Computed values

| formula | space group | method | Hill-averaged shear modulus G_H [GPa] | Young's modulus E in the Hill approximation [GPa] | elastic stiffness coefficient c11 [GPa] | elastic stiffness coefficient c12 [GPa] | elastic stiffness coefficient c13 [GPa] | elastic stiffness coefficient c33 [GPa] |
|---|---|---|---|---|---|---|---|---|
| GaAlSb2 | R3m | PET-OMat-S (machine-learned potential) | 29.40 | 73.26 | 92.33 | 28.71 | 23.07 | 98.00 |